With DFT-PBEsol, we obtain for VSn4S9Se [No. 156] (under biaxial strain of +1.2% in the (0001) plane) a calculated band gap of 0.00 eV. Calculations on Mn2IrCo [No. 12] (under biaxial strain of +3% in the (001) plane) with PET-OMat-S (machine-learned potential) (remark: not the ground state) yield an energy relative to the unstrained cell of 11.52 meV/atom and a mean in-plane stress, positive in tension of 6.148 GPa. With DFT-PBEsol, we obtain for In2BPSb2 [No. 44] a density of 5.646 g/cm³, a mean distance to the nearest neighbour of 2.459 Å, a lattice constant a of 3.939 Å, a lattice constant b of 4.149 Å, a lattice constant c of 18.53 Å and a mean distance from the B site to its 4 nearest neighbours of 2.283 Å. With LAK, we obtain for YGaAlN3 [No. 8] (under uniaxial strain of +1.5% in the [001] direction) a calculated smallest direct gap of 3.418 eV. Calculations on Ga3PAs2 [Cc] with DFT-PBE yield a formation energy of -0.37 eV/atom. Calculations on a sheet of InTe with HSE06@PBE yield an ionization energy of 5.81 eV. With DFT-r2SCAN, we obtain for RbRe2O6 [No. 227] a net magnetic moment of 0.33 μB/atom. Calculations on Cu2InAlO4 [P-3m1] (+3.6% uniaxial strain along [1-100]) with MACE-MPA-0+D3(BJ) (machine-learned potential) yield a volume of 12.2 Å³/atom. With SevenNet-0 (machine-learned potential), we obtain for TiNbMo2 [Imm2] (-2.25% biaxial strain in the (001) plane) a volume of 16.4 Å³/atom. Calculations on Pb2HfZrO6 [No. 123] (external pressure of 8 GPa) with HSE06@PBE yield a calculated band gap of 3.51 eV. With PBE+D3(BJ), we obtain for TiF2Br2 [No. 65] a lattice constant a of 3.911 Å, a lattice constant b of 16.06 Å, a lattice constant c of 3.907 Å, a density of 3.324 g/cm³ and a mean distance to the nearest neighbour of 2.134 Å. Calculations on Ba3WO6 [R-3] with PET-MAD-S 1.6+D3(BJ) (machine-learned potential) yield a lowest optical phonon at the zone centre (negative if imaginary) of 66.05 cm⁻¹. With PBE0, we obtain for Pb2ZrTiO6 [No. 25] a calculated smallest direct gap of 4.328 eV. With DFT-r2SCAN, we obtain for Cr4GeS8 [No. 216] (at the lattice parameters of V4GeS8) a net magnetic moment of 0.90 μB/atom. With LAK, we obtain for Sn2Te3S [No. 8] (under biaxial strain of +3% in the (010) plane) a density of states within about 0.4 eV of the Fermi level of 0.264 states/eV per atom. With rev-vdW-DF2, we obtain for GePbCSn [No. 25] (external pressure of 4.5 GPa) a volume of 23.1 Å³/atom. Calculations on SrZn2As2 [No. 164] with PBE+rVV10L yield a calculated band gap of 0.26 eV. Calculations on MoCr3O8 [No. 10] (under uniaxial strain of -2.4% in the [001] direction) with DFT-PBEsol yield a lattice constant a of 4.579 Å, a lattice constant b of 2.888 Å, a lattice constant c of 8.807 Å, a density of 5.418 g/cm³, a mean distance to the nearest neighbour of 1.887 Å and a shortest distance from Mo to its first shell of neighbours of 1.896 Å. With r2SCAN+D3(BJ), we obtain for InBN2 [No. 115] a volume of 9.9 Å³/atom. Calculations on cubic perovskite KPbBr3 with DFT-PBEsol yield a mean electron effective mass of 0.18 m_e. With DFT-PBE, we obtain for grattarolaite (Fe3PO7) (under biaxial strain of -1.2% in the (0001) plane) (remark: not the ground state; doubtful) a mean electron effective mass of 2.62 m_e. Calculations on CrNiAs2Se6 [No. 5] with rev-vdW-DF2 yield a shortest distance from Ni to its first shell of neighbours of 2.420 Å and a longest distance from Ni to its first shell of neighbours of 2.440 Å. With DFT-PBEsol, we obtain for 2H-CuInO2 [No. 194] (under biaxial strain of -0.8% in the (11-20) plane) (remark: doubtful) a hole mass (harmonic mean over directions) of 2.518 m_e. With DFT-PBEsol, we obtain for SrCaTi2O6 [No. 121] (under biaxial strain of -2.4% in the (001) plane) a calculated smallest direct gap of 2.370 eV.